Relaxed structures from a DFT study of V on Al's site at the threading edge (a-type) dislocation in AlN (P63mc)

They can include metastable forms and reference structures, such as a clean host or a free molecule. Learned potentials proposed many of the starting structures, and made any amorphous part.

The defect in the perfect supercell (Al335N336V, charge -1, net moment 3 μB), relaxed in r2SCAN:
672
Lattice="17.088 -18.8346 0 20.1949 18.8346 0 0 0 9.9566" pbc="T T T"
N 15.53 -14.341 1.881
N 18.647 -14.339 1.887
N 21.756 -14.346 1.877
N 10.869 -11.657 1.883
N 13.974 -11.651 1.883
N 17.088 -11.653 1.877
N 20.203 -11.65 1.883
N 23.308 -11.656 1.883
N 9.318 -8.968 1.885
N 12.424 -8.964 1.884
N 15.533 -8.965 1.883
N 18.643 -8.965 1.883
N 21.753 -8.964 1.884
N 24.858 -8.966 1.885
N 7.767 -6.279 1.884
N 10.873 -6.276 1.885
N 13.981 -6.276 1.885
N 17.088 -6.276 1.885
N 20.196 -6.276 1.885
N 23.303 -6.276 1.885
N 26.409 -6.278 1.886
N 29.515 -6.28 1.886
N 6.216 -3.59 1.883
N 9.322 -3.587 1.884
N 12.428 -3.587 1.885
N 15.535 -3.587 1.886
N 18.642 -3.586 1.886
N 21.748 -3.586 1.886
N 24.855 -3.587 1.886
N 27.96 -3.588 1.886
N 31.066 -3.591 1.885
N 1.559 -0.905 1.881
N 4.666 -0.9 1.877
N 7.771 -0.897 1.883
N 10.877 -0.897 1.885
N 13.983 -0.897 1.886
N 17.088 -0.897 1.886
N 20.194 -0.897 1.887
N 23.3 -0.897 1.886
N 26.406 -0.897 1.886
N 29.511 -0.898 1.885
N 32.616 -0.901 1.881
N 35.72 -0.908 1.885
N 3.119 1.793 1.887
N 6.226 1.797 1.883
N 9.328 1.795 1.884
N 12.431 1.794 1.885
N 15.536 1.793 1.886
N 18.641 1.793 1.887
N 21.747 1.793 1.887
N 24.851 1.794 1.886
N 27.955 1.794 1.885
N 31.057 1.795 1.885
N 34.161 1.791 1.885
N 7.774 4.487 1.883
N 10.878 4.485 1.885
N 13.983 4.484 1.886
N 17.089 4.483 1.887
N 20.194 4.483 1.887
N 23.3 4.484 1.886
N 26.405 4.484 1.886
N 29.51 4.486 1.884
N 32.616 4.488 1.88
N 9.325 7.177 1.885
N 12.43 7.174 1.886
N 15.535 7.173 1.886
N 18.641 7.173 1.886
N 21.747 7.173 1.886
N 24.853 7.174 1.886
N 27.959 7.175 1.885
N 10.876 9.866 1.885
N 13.981 9.863 1.886
N 17.088 9.862 1.886
N 20.194 9.862 1.885
N 23.301 9.862 1.885
N 26.408 9.864 1.885
N 15.532 12.55 1.885
N 18.641 12.55 1.884
N 21.748 12.551 1.884
N 24.856 12.551 1.884
N 17.083 15.236 1.885
N 20.194 15.239 1.88
N 23.305 15.237 1.883
N 17.079 -17.046 1.994
Al 17.091 -15.261 2.464
Al 13.985 -15.25 2.462
Al 20.192 -15.249 2.461
Al 12.427 -12.557 2.47
Al 15.535 -12.555 2.465
Al 18.643 -12.554 2.464
Al 21.749 -12.557 2.469
Al 10.874 -9.865 2.473
Al 13.98 -9.864 2.473
Al 17.088 -9.868 2.47
Al 20.197 -9.864 2.472
Al 23.303 -9.866 2.473
Al 26.409 -9.866 2.474
Al 9.32 -7.175 2.474
Al 12.426 -7.174 2.474
Al 15.534 -7.176 2.473
Al 18.642 -7.176 2.473
Al 21.749 -7.174 2.474
Al 24.856 -7.175 2.475
Al 27.962 -7.175 2.475
Al 4.661 -4.486 2.473
Al 7.766 -4.484 2.473
Al 10.873 -4.483 2.474
Al 13.981 -4.485 2.474
Al 17.088 -4.485 2.475
Al 20.195 -4.485 2.475
Al 23.302 -4.484 2.475
Al 26.409 -4.484 2.475
Al 29.516 -4.485 2.474
Al 3.108 -1.794 2.465
Al 6.212 -1.792 2.47
Al 9.32 -1.793 2.473
Al 12.427 -1.794 2.475
Al 15.534 -1.794 2.475
Al 18.641 -1.795 2.476
Al 21.748 -1.794 2.476
Al 24.855 -1.794 2.475
Al 27.962 -1.794 2.475
Al 31.069 -1.794 2.472
Al 34.173 -1.797 2.47
Al 1.544 0.906 2.465
Al 4.663 0.897 2.464
Al 7.769 0.898 2.472
Al 10.875 0.897 2.474
Al 13.982 0.896 2.475
Al 17.088 0.896 2.476
Al 20.194 0.896 2.476
Al 23.301 0.896 2.476
Al 26.407 0.897 2.475
Al 29.512 0.897 2.474
Al 32.618 0.896 2.47
Al 35.732 0.898 2.473
Al 6.214 3.589 2.469
Al 9.321 3.588 2.473
Al 12.428 3.587 2.475
Al 15.535 3.587 2.476
Al 18.641 3.587 2.476
Al 21.748 3.587 2.476
Al 24.854 3.587 2.475
Al 27.961 3.588 2.474
Al 31.069 3.588 2.472
Al 7.768 6.279 2.473
Al 10.875 6.278 2.474
Al 13.981 6.277 2.475
Al 17.088 6.277 2.476
Al 20.195 6.277 2.476
Al 23.301 6.278 2.475
Al 26.408 6.278 2.475
Al 29.515 6.278 2.473
Al 12.428 8.968 2.475
Al 15.535 8.968 2.475
Al 18.641 8.968 2.475
Al 21.748 8.968 2.475
Al 24.855 8.968 2.475
Al 27.962 8.968 2.474
Al 13.98 11.658 2.475
Al 17.088 11.658 2.474
Al 20.195 11.659 2.474
Al 23.302 11.659 2.474
Al 26.409 11.658 2.474
Al 15.533 14.347 2.474
Al 18.642 14.35 2.472
Al 21.748 14.35 2.471
Al 20.194 17.045 2.462
N 13.974 -15.245 4.361
N 17.087 -15.234 4.384
N 20.203 -15.242 4.359
N 12.424 -12.554 4.37
N 21.753 -12.552 4.369
N 15.532 -12.545 4.364
N 18.644 -12.544 4.364
N 10.872 -9.864 4.373
N 13.979 -9.859 4.372
N 17.088 -9.861 4.371
N 20.198 -9.859 4.372
N 23.305 -9.863 4.373
N 26.41 -9.865 4.374
N 9.32 -7.175 4.374
N 12.427 -7.172 4.373
N 15.534 -7.172 4.373
N 18.642 -7.172 4.373
N 21.75 -7.171 4.374
N 24.856 -7.174 4.375
N 27.962 -7.176 4.375
N 4.664 -4.49 4.372
N 7.769 -4.485 4.373
N 10.875 -4.483 4.374
N 13.981 -4.483 4.374
N 17.088 -4.483 4.375
N 20.195 -4.483 4.375
N 23.302 -4.483 4.375
N 26.408 -4.484 4.375
N 29.513 -4.486 4.374
N 3.115 -1.802 4.364
N 6.218 -1.796 4.371
N 9.323 -1.794 4.373
N 12.429 -1.793 4.374
N 15.535 -1.793 4.375
N 18.642 -1.793 4.375
N 21.747 -1.793 4.375
N 24.853 -1.794 4.375
N 27.959 -1.795 4.375
N 31.064 -1.797 4.373
N 34.167 -1.802 4.369
N 1.564 0.889 4.384
N 4.673 0.893 4.364
N 7.774 0.896 4.372
N 10.878 0.897 4.374
N 13.983 0.897 4.375
N 17.089 0.897 4.376
N 20.194 0.896 4.376
N 23.3 0.896 4.376
N 26.404 0.896 4.375
N 29.508 0.896 4.374
N 32.611 0.893 4.369
N 35.715 0.889 4.389
N 6.22 3.589 4.369
N 9.325 3.588 4.373
N 12.43 3.587 4.375
N 15.536 3.587 4.375
N 18.641 3.586 4.376
N 21.747 3.587 4.376
N 24.853 3.587 4.375
N 27.958 3.588 4.374
N 31.064 3.589 4.372
N 7.771 6.28 4.372
N 10.876 6.278 4.374
N 13.982 6.277 4.375
N 17.088 6.277 4.375
N 20.194 6.276 4.375
N 23.301 6.277 4.375
N 26.407 6.278 4.375
N 29.513 6.279 4.373
N 12.428 8.968 4.375
N 15.534 8.966 4.375
N 18.641 8.966 4.375
N 21.748 8.966 4.375
N 24.855 8.967 4.374
N 27.961 8.968 4.374
N 13.979 11.656 4.375
N 17.087 11.656 4.374
N 20.195 11.655 4.373
N 23.302 11.656 4.373
N 26.41 11.657 4.373
N 15.53 14.344 4.374
N 18.64 14.345 4.372
N 21.749 14.345 4.371
N 20.193 17.033 4.361
Al 15.53 -14.346 4.949
Al 18.646 -14.345 4.947
Al 1.555 -0.903 4.949
Al 3.114 1.796 4.947
Al 17.088 -17.041 4.955
Al 21.748 -14.35 4.956
Al 10.874 -11.66 4.962
Al 13.981 -11.658 4.958
Al 17.089 -11.662 4.96
Al 20.195 -11.659 4.959
Al 23.302 -11.66 4.961
Al 9.32 -8.969 4.963
Al 12.427 -8.968 4.962
Al 15.535 -8.97 4.961
Al 18.642 -8.97 4.961
Al 21.749 -8.968 4.962
Al 24.856 -8.969 4.963
Al 7.767 -6.278 4.963
Al 10.873 -6.277 4.963
Al 13.981 -6.279 4.963
Al 17.088 -6.279 4.963
Al 20.195 -6.279 4.963
Al 23.302 -6.278 4.964
Al 26.409 -6.278 4.964
Al 29.516 -6.278 4.964
Al 6.213 -3.586 4.961
Al 9.32 -3.587 4.963
Al 12.427 -3.587 4.963
Al 15.534 -3.588 4.964
Al 18.641 -3.588 4.964
Al 21.748 -3.588 4.965
Al 24.855 -3.587 4.964
Al 27.962 -3.588 4.964
Al 31.069 -3.588 4.963
Al 4.659 -0.894 4.96
Al 7.766 -0.896 4.961
Al 10.874 -0.897 4.963
Al 13.981 -0.897 4.964
Al 17.088 -0.898 4.965
Al 20.194 -0.898 4.965
Al 23.301 -0.897 4.965
Al 26.408 -0.897 4.964
Al 29.516 -0.897 4.963
Al 32.623 -0.897 4.962
Al 35.728 -0.902 4.956
Al 6.215 1.794 4.959
Al 9.322 1.794 4.962
Al 12.428 1.793 4.964
Al 15.535 1.793 4.965
Al 18.641 1.793 4.965
Al 21.748 1.793 4.965
Al 24.854 1.794 4.965
Al 27.96 1.794 4.964
Al 31.067 1.794 4.961
Al 34.17 1.795 4.956
Al 7.767 4.484 4.961
Al 10.875 4.484 4.963
Al 13.981 4.484 4.965
Al 17.088 4.484 4.965
Al 20.195 4.484 4.965
Al 23.301 4.484 4.965
Al 26.408 4.484 4.964
Al 29.516 4.484 4.962
Al 32.624 4.484 4.959
Al 9.321 7.175 4.963
Al 12.428 7.174 4.964
Al 15.535 7.174 4.965
Al 18.641 7.174 4.965
Al 21.748 7.175 4.965
Al 24.855 7.175 4.964
Al 27.962 7.175 4.963
Al 10.874 9.866 4.964
Al 13.981 9.865 4.964
Al 17.088 9.865 4.964
Al 20.195 9.865 4.964
Al 23.302 9.866 4.963
Al 26.409 9.865 4.963
Al 15.534 12.555 4.963
Al 18.641 12.556 4.963
Al 21.748 12.557 4.962
Al 24.855 12.555 4.962
Al 17.087 15.245 4.961
Al 20.195 15.249 4.959
Al 23.303 15.246 4.958
N 15.515 -14.335 6.837
N 18.661 -14.337 6.835
N 1.557 -0.922 6.838
N 35.727 -0.917 6.847
N 3.128 1.804 6.835
N 34.157 1.802 6.847
N 17.089 -17.041 6.895
N 21.76 -14.344 6.854
N 10.869 -11.656 6.861
N 13.974 -11.651 6.857
N 17.089 -11.658 6.86
N 20.202 -11.652 6.857
N 23.308 -11.655 6.86
N 9.318 -8.967 6.863
N 12.424 -8.964 6.861
N 15.534 -8.966 6.861
N 18.643 -8.966 6.861
N 21.752 -8.964 6.862
N 24.858 -8.966 6.863
N 7.767 -6.279 6.863
N 10.873 -6.276 6.863
N 13.981 -6.276 6.863
N 17.088 -6.276 6.863
N 20.196 -6.276 6.863
N 23.303 -6.276 6.864
N 26.409 -6.277 6.864
N 29.515 -6.28 6.864
N 6.215 -3.589 6.861
N 9.322 -3.587 6.862
N 12.428 -3.587 6.863
N 15.535 -3.587 6.864
N 18.642 -3.587 6.864
N 21.748 -3.587 6.864
N 24.855 -3.587 6.864
N 27.961 -3.588 6.864
N 31.067 -3.59 6.863
N 4.662 -0.896 6.86
N 7.77 -0.897 6.861
N 10.876 -0.897 6.863
N 13.982 -0.897 6.864
N 17.088 -0.897 6.865
N 20.194 -0.897 6.865
N 23.3 -0.897 6.865
N 26.406 -0.897 6.864
N 29.512 -0.898 6.863
N 32.619 -0.899 6.863
N 6.224 1.796 6.857
N 9.327 1.795 6.862
N 12.431 1.794 6.864
N 15.536 1.793 6.864
N 18.641 1.793 6.865
N 21.747 1.793 6.865
N 24.852 1.794 6.864
N 27.956 1.794 6.863
N 31.059 1.795 6.859
N 7.774 4.487 6.86
N 10.878 4.485 6.863
N 13.983 4.484 6.864
N 17.089 4.483 6.865
N 20.194 4.483 6.865
N 23.3 4.484 6.864
N 26.405 4.484 6.864
N 29.51 4.486 6.862
N 32.614 4.488 6.859
N 9.325 7.177 6.863
N 12.43 7.174 6.864
N 15.535 7.173 6.864
N 18.641 7.173 6.864
N 21.747 7.173 6.864
N 24.853 7.174 6.864
N 27.959 7.175 6.863
N 10.876 9.866 6.864
N 13.981 9.863 6.864
N 17.088 9.862 6.864
N 20.194 9.862 6.863
N 23.301 9.862 6.863
N 26.408 9.864 6.863
N 15.533 12.551 6.863
N 18.64 12.55 6.862
N 21.748 12.55 6.861
N 24.857 12.551 6.861
N 17.084 15.238 6.859
N 20.194 15.238 6.859
N 23.305 15.237 6.857
Al 13.982 -15.246 7.448
Al 17.089 -15.21 7.431
Al 20.197 -15.246 7.441
Al 12.427 -12.556 7.449
Al 21.75 -12.556 7.448
Al 1.586 0.879 7.431
Al 35.704 0.883 7.446
Al 6.215 3.589 7.448
Al 31.068 3.588 7.45
Al 18.641 14.349 7.45
Al 21.749 14.35 7.449
Al 20.196 17.042 7.448
Al 15.53 -12.554 7.45
Al 18.647 -12.559 7.456
Al 10.873 -9.865 7.451
Al 13.979 -9.864 7.45
Al 17.089 -9.869 7.451
Al 20.197 -9.866 7.451
Al 23.303 -9.865 7.451
Al 26.409 -9.866 7.452
Al 9.32 -7.174 7.452
Al 12.426 -7.174 7.452
Al 15.535 -7.176 7.452
Al 18.642 -7.177 7.452
Al 21.749 -7.175 7.452
Al 24.856 -7.175 7.453
Al 27.962 -7.175 7.453
Al 4.661 -4.487 7.45
Al 7.766 -4.483 7.452
Al 10.873 -4.483 7.452
Al 13.981 -4.485 7.453
Al 17.088 -4.486 7.453
Al 20.195 -4.485 7.453
Al 23.302 -4.484 7.454
Al 26.409 -4.484 7.453
Al 29.516 -4.484 7.453
Al 3.106 -1.799 7.45
Al 6.211 -1.791 7.451
Al 9.319 -1.793 7.452
Al 12.427 -1.794 7.453
Al 15.534 -1.794 7.454
Al 18.641 -1.795 7.454
Al 21.748 -1.794 7.454
Al 24.855 -1.794 7.454
Al 27.962 -1.794 7.453
Al 31.07 -1.793 7.453
Al 34.177 -1.798 7.454
Al 4.661 0.904 7.456
Al 7.768 0.899 7.451
Al 10.875 0.897 7.452
Al 13.982 0.896 7.454
Al 17.088 0.896 7.454
Al 20.194 0.896 7.454
Al 23.301 0.896 7.454
Al 26.407 0.897 7.453
Al 29.513 0.898 7.452
Al 32.619 0.9 7.454
Al 9.322 3.588 7.451
Al 12.428 3.587 7.453
Al 15.535 3.587 7.454
Al 18.641 3.587 7.454
Al 21.748 3.587 7.454
Al 24.854 3.587 7.454
Al 27.961 3.588 7.452
Al 7.768 6.279 7.45
Al 10.875 6.278 7.452
Al 13.981 6.277 7.454
Al 17.088 6.277 7.454
Al 20.195 6.277 7.454
Al 23.301 6.278 7.454
Al 26.408 6.278 7.453
Al 29.515 6.278 7.451
Al 12.428 8.968 7.453
Al 15.535 8.968 7.453
Al 18.641 8.968 7.453
Al 21.748 8.968 7.453
Al 24.855 8.968 7.453
Al 27.962 8.969 7.452
Al 13.981 11.658 7.453
Al 17.088 11.658 7.452
Al 20.195 11.659 7.452
Al 23.302 11.659 7.452
Al 26.409 11.658 7.452
Al 15.534 14.348 7.452
N 13.97 -15.243 9.348
N 20.214 -15.236 9.336
N 17.079 -15.05 9.277
N 12.419 -12.55 9.349
N 15.513 -12.518 9.347
N 21.759 -12.548 9.348
N 13.973 -9.851 9.35
N 17.089 -9.858 9.349
N 20.203 -9.853 9.35
N 4.669 -4.499 9.35
N 3.129 -1.832 9.347
N 6.221 -1.797 9.349
N 1.72 0.791 9.277
N 35.583 0.813 9.305
N 7.783 0.898 9.35
N 6.227 3.593 9.348
N 31.058 3.591 9.35
N 21.749 14.34 9.349
N 20.193 17.03 9.349
N 18.664 -12.53 9.352
N 10.871 -9.862 9.351
N 23.307 -9.861 9.351
N 26.411 -9.864 9.352
N 9.32 -7.174 9.352
N 12.425 -7.169 9.352
N 15.534 -7.171 9.352
N 18.642 -7.171 9.352
N 21.751 -7.169 9.352
N 24.857 -7.173 9.353
N 27.962 -7.176 9.353
N 7.77 -4.486 9.351
N 10.875 -4.482 9.352
N 13.981 -4.482 9.353
N 17.088 -4.483 9.353
N 20.195 -4.482 9.353
N 23.302 -4.482 9.353
N 26.407 -4.484 9.353
N 29.512 -4.487 9.353
N 9.325 -1.794 9.351
N 12.43 -1.793 9.353
N 15.535 -1.793 9.353
N 18.642 -1.793 9.354
N 21.747 -1.793 9.354
N 24.853 -1.794 9.354
N 27.957 -1.795 9.353
N 31.06 -1.799 9.351
N 34.155 -1.83 9.35
N 4.695 0.903 9.352
N 10.881 0.897 9.352
N 13.984 0.897 9.353
N 17.089 0.896 9.354
N 20.194 0.896 9.354
N 23.299 0.896 9.354
N 26.401 0.896 9.353
N 29.499 0.896 9.351
N 32.581 0.896 9.351
N 9.328 3.589 9.351
N 12.431 3.587 9.353
N 15.536 3.587 9.354
N 18.641 3.586 9.354
N 21.747 3.586 9.354
N 24.852 3.587 9.354
N 27.956 3.588 9.352
N 7.774 6.282 9.35
N 10.878 6.279 9.352
N 13.983 6.277 9.353
N 17.088 6.276 9.354
N 20.194 6.276 9.354
N 23.3 6.277 9.353
N 26.406 6.278 9.353
N 29.51 6.28 9.351
N 12.428 8.967 9.353
N 15.534 8.966 9.353
N 18.641 8.965 9.353
N 21.748 8.965 9.353
N 24.855 8.966 9.353
N 27.961 8.968 9.352
N 13.978 11.654 9.353
N 17.086 11.653 9.352
N 20.194 11.653 9.351
N 23.303 11.654 9.352
N 26.411 11.654 9.351
N 15.526 14.336 9.351
N 18.639 14.339 9.35
V 17.12 -17.025 9.842
Al 18.64 -14.357 9.937
Al 15.529 -14.323 9.932
Al 21.752 -14.348 9.932
Al 10.871 -11.658 9.94
Al 17.092 -11.665 9.931
Al 20.203 -11.652 9.939
Al 23.306 -11.658 9.939
Al 13.971 -11.646 9.939
Al 9.319 -8.968 9.941
Al 12.424 -8.963 9.941
Al 15.535 -8.969 9.939
Al 18.643 -8.97 9.939
Al 21.752 -8.965 9.941
Al 24.857 -8.968 9.942
Al 7.767 -6.278 9.941
Al 10.872 -6.276 9.941
Al 13.981 -6.278 9.941
Al 17.088 -6.279 9.941
Al 20.195 -6.278 9.941
Al 23.303 -6.277 9.942
Al 26.409 -6.278 9.942
Al 29.516 -6.279 9.942
Al 6.213 -3.587 9.939
Al 9.32 -3.586 9.941
Al 12.427 -3.587 9.942
Al 15.534 -3.588 9.942
Al 18.641 -3.588 9.942
Al 21.748 -3.588 9.943
Al 24.855 -3.587 9.943
Al 27.962 -3.588 9.942
Al 31.068 -3.589 9.941
Al 1.575 -0.916 9.932
Al 4.658 -0.89 9.931
Al 7.767 -0.895 9.939
Al 10.874 -0.897 9.941
Al 13.981 -0.897 9.942
Al 17.088 -0.898 9.943
Al 20.194 -0.898 9.943
Al 23.301 -0.897 9.943
Al 26.408 -0.897 9.942
Al 29.514 -0.897 9.941
Al 32.622 -0.897 9.935
Al 35.708 -0.911 9.938
Al 3.101 1.796 9.937
Al 6.225 1.797 9.939
Al 9.326 1.795 9.941
Al 12.43 1.794 9.942
Al 15.535 1.793 9.943
Al 18.641 1.793 9.943
Al 21.747 1.793 9.943
Al 24.852 1.794 9.943
Al 27.956 1.794 9.942
Al 31.053 1.796 9.941
Al 34.154 1.783 9.938
Al 7.771 4.487 9.939
Al 10.876 4.485 9.942
Al 13.982 4.484 9.943
Al 17.088 4.484 9.943
Al 20.194 4.484 9.943
Al 23.301 4.484 9.943
Al 26.407 4.485 9.942
Al 29.513 4.486 9.941
Al 32.621 4.485 9.936
Al 9.323 7.176 9.941
Al 12.428 7.174 9.942
Al 15.535 7.174 9.943
Al 18.641 7.174 9.943
Al 21.748 7.174 9.943
Al 24.854 7.174 9.942
Al 27.961 7.175 9.942
Al 10.875 9.866 9.942
Al 13.98 9.863 9.943
Al 17.088 9.864 9.942
Al 20.195 9.864 9.942
Al 23.302 9.864 9.942
Al 26.409 9.864 9.942
Al 15.532 12.55 9.942
Al 18.642 12.553 9.941
Al 21.748 12.553 9.94
Al 24.858 12.551 9.941
Al 17.082 15.232 9.941
Al 20.194 15.245 9.936
Al 23.308 15.232 9.939
